Computed values

Crystal & Symmetry & Case & Theory & Remark & WF [eV] \\
\hline
hexagonal Co & #194 & (0 1 1̄ 10)-oriented surface, unreconstructed, vicinal to (0001) & LDA on rescaled PBEsol geometries & not checked against measurements & 5.1 \\